DFT results

indium aluminum antimonide (InAl2Sb3) (P3m1, no. 156), +1% uniaxial strain along [0001] by PBEsol -> lowest optical phonon at the zone centre (negative if imaginary) 36.13 cm⁻¹
TiNiAl2 intermetallic (Fm-3m, no. 225) by MACE-MPA-0 (machine-learned potential) -> lowest optical phonon at the zone centre (negative if imaginary) 151.1 cm⁻¹
nickel silicide (NiSi2) (Fm-3m, no. 225), +2% uniaxial strain along [111] by LDA -> lowest optical phonon at the zone centre (negative if imaginary) 293.8 cm⁻¹
cinnabar-type HgTe, at 0.5 GPa by rev-vdW-DF2 -> lowest optical phonon at the zone centre (negative if imaginary) 22.78 cm⁻¹
L12 Fe3Ge by r²SCAN -> lowest optical phonon at the zone centre (negative if imaginary) 192.4 cm⁻¹
Hg3SSeTe (P3m1, no. 156) by PET-OMat-S+D3(BJ) (machine-learned potential) -> lowest optical phonon at the zone centre (negative if imaginary) 11.10 cm⁻¹
Au2CuIn intermetallic (Pmmm, no. 47) by PBEsol -> lowest optical phonon at the zone centre (negative if imaginary) 43.85 cm⁻¹
indium gallium aluminum arsenide (InGaAlAs3) (P3m1, no. 156) by LDA -> lowest optical phonon at the zone centre (negative if imaginary) 44.79 cm⁻¹
V2SeS (P-6m2, no. 187) by PET-MAD-S 1.6 (machine-learned potential) -> lowest optical phonon at the zone centre (negative if imaginary) 183.2 cm⁻¹
C, isolated sheet by PBEsol -> lowest optical phonon at the zone centre (negative if imaginary) 876.6 cm⁻¹
ruthenium iridium silicide (RuIrSi2) (P21, no. 4) by MACE-MPA-0 (machine-learned potential) -> lowest optical phonon at the zone centre (negative if imaginary) 70.03 cm⁻¹
wurtzite AlSb, +2.4% biaxial strain in the (0001) plane, other dimensions held by PBEsol -> lowest optical phonon at the zone centre (negative if imaginary) 46.71 cm⁻¹
ReO3-type WO3, +1.6% biaxial strain in the (001) plane by r²SCAN -> lowest optical phonon at the zone centre (negative if imaginary) -349.3 cm⁻¹
rubidium lutetium selenide (RbLuSe2) (R-3m, no. 166) by PBE -> lowest optical phonon at the zone centre (negative if imaginary) 63.08 cm⁻¹
Al4P2AsSb (Pmm2, no. 25), at 2 GPa by CHGNet 0.3.0+D3(BJ) (machine-learned potential) -> lowest optical phonon at the zone centre (negative if imaginary) 17.29 cm⁻¹
Pd2GeSi (Pmc21) by MACE-MPA-0 (machine-learned potential) -> lowest optical phonon at the zone centre (negative if imaginary) 78.53 cm⁻¹
AsSb3Se2Te4 (R3m, no. 160) by MACE-MPA-0+D3(BJ) (machine-learned potential) -> lowest optical phonon at the zone centre (negative if imaginary) 25.71 cm⁻¹
bismuth ruthenium vanadium oxide (Bi2RuVO6) (P4/mmm, no. 123) by CHGNet 0.3.0 (machine-learned potential) -> lowest optical phonon at the zone centre (negative if imaginary) -225.4 cm⁻¹
WMoS2Se2, isolated sheet, +3.2% biaxial strain in its plane by PET-OMAD-S (machine-learned potential) -> lowest optical phonon at the zone centre (negative if imaginary) 60.38 cm⁻¹
MnP-type NiSi (Pnma, no. 62) by r²SCAN -> lowest optical phonon at the zone centre (negative if imaginary) 158.7 cm⁻¹
chalcopyrite BeGeP2, -3% uniaxial strain along [001] by PET-OMat-S (machine-learned potential) -> lowest optical phonon at the zone centre (negative if imaginary) 132.6 cm⁻¹
Cd2TeSe (P-4m2), -1.5% biaxial strain in the (001) plane by PBEsol+D3(BJ) -> lowest optical phonon at the zone centre (negative if imaginary) 25.36 cm⁻¹
NiIn2 intermetallic (P-3m1, no. 164) by MACE-MPA-0 (machine-learned potential) -> lowest optical phonon at the zone centre (negative if imaginary) 66.22 cm⁻¹
AgBiPCl, isolated sheet, -1% biaxial strain in its plane by PBEsol -> lowest optical phonon at the zone centre (negative if imaginary) 45.49 cm⁻¹